* orthorhombic Ag₃Sn (Pmmn), D0a structure, axes b < c < a, in shear on (010) along [001], other stresses relaxed: DFT (r2SCAN) small-strain shear modulus 31 GPa
* hexagonal BN (P6₃mc), wurtzite structure, in shear on (10-10) along [-12-10], other stresses relaxed: DFT (r2SCAN) small-strain shear modulus 420 GPa